transition-state theory on rev-vdW-DF2//r²SCAN+rVV10 predicts that RuO4 adsorbed on a full inhibitor layer of 1-hexyne (bound by BuCCH → C6H9* + ½ H2; 6.3 per nm²), less one molecule per cell, on clean ruthenium (0001) surface (10 Pa gas pressure, 1.57 nm² cell) (remark: not checked against measurements; it binds more strongly between the inhibitors; the adsorbed precursor is ionized, so this holds only at about one per cell; with estimated vibrations) has a log10 θ_eq of the intact molecule at 250 °C, neglecting reactions of -5.5.
transition-state theory on optB88-vdW//r²SCAN+rVV10 predicts that tricarbonyl(cycloheptatriene)molybdenum adsorbed on a full inhibitor layer of 3-hexyne (bound by hexyne → C6H9* + ½ H2; 2.8 per nm²), less one molecule per cell, on TiN(100) (clean surface) (10 Pa gas pressure, 1.78 nm² cell) (remark: not checked against measurements; its electronic state is in doubt; with estimated vibrations) has a log10 θ_eq of the intact molecule at 250 °C, neglecting reactions of -3.4.
transition-state theory on rev-vdW-DF2//r²SCAN+rVV10 predicts that tricarbonyl(trimethylenemethane)ruthenium adsorbed on a full inhibitor layer of imidazole (bound by imidazole → C3H3N2* + ½ H2; 6.1 per nm²), less one molecule per cell, on bare Cu(111) (1.48 nm² cell, gas at 10 Pa) (remark: not checked against measurements; with estimated vibrations) has a log10 θ_eq of the intact molecule at 250 °C, neglecting reactions of -9.9.
transition-state theory on optB88-vdW//r²SCAN+rVV10 predicts that tetrakis(dimethylamido)hafnium adsorbed on a full inhibitor layer of benzoic acid (bound by PhCOOH + OH* → C7H5O2* + H2O; 5.0 per nm²), less one molecule per cell, on amorphous HfO2 with 6.7 OH/nm² (10 Pa gas pressure, 1.19 nm² cell) (remark: not checked against measurements; one patch of a glass that a learned potential made; with estimated vibrations) has a log10 θ_eq of the intact molecule at 250 °C, neglecting reactions of -6.5.
transition-state theory on optB88-vdW//r²SCAN+rVV10 gives tris(tert-butoxy)(hydroxy)silane adsorbed on a full inhibitor layer of aniline (bound by aniline → C6H6N* + ½ H2; 2.7 per nm²), less one molecule per cell, on clean tungsten (110) surface (10 Pa gas pressure, 1.48 nm² cell) (remark: not checked against measurements; with estimated vibrations) a log10 θ_eq of the intact molecule at 250 °C, neglecting reactions of -0.4.
transition-state theory on r²SCAN+rVV10 predicts that bis(1-dimethylamino-2-propoxo)nickel adsorbed on a full inhibitor layer of (dimethylamino)trimethylsilane (bound by SiMe3(NMe2) + H* → SiC3H9* + C2H7N; 2.8 per nm²) on amorphous SiO2 with 4.1 OH/nm² (10 Pa gas pressure, 1.45 nm² cell) (remark: not checked against measurements; crowded by its periodic images; one patch of a glass that a learned potential made; the slab has a lower form; with estimated vibrations) has a log10 θ_eq of the intact molecule at 250 °C, neglecting reactions of -10.2.
transition-state theory on rev-vdW-DF2//r²SCAN+rVV10 gives tricarbonyl(trimethylenemethane)ruthenium adsorbed on a full inhibitor layer of aniline (bound by aniline → C6H6N* + ½ H2; 3.9 per nm²) on Mo(110), with half a layer of O in threefold hollows (2×1) (1.82 nm² cell, gas at 10 Pa) (remark: not checked against measurements; with estimated vibrations) a log10 θ_eq of the intact molecule at 250 °C, neglecting reactions of -10.9.
transition-state theory on ωB97M-V//r²SCAN+rVV10 predicts that H2 adsorbed on a full inhibitor layer of butanoic acid (bound by nPrCOOH + OH* → C4H7O2* + H2O; 4.5 per nm²) on amorphous Al2O3 with 7.2 OH/nm² (10 Pa gas pressure, 1.11 nm² cell) (remark: r2SCAN+rVV10 missed its lab check on layers' densities and losses; one patch of a glass that a learned potential made; the reference surface relaxed to a lower form; the slab has a lower form) has a log10 θ_eq of the intact molecule at 250 °C, neglecting reactions of -8.3.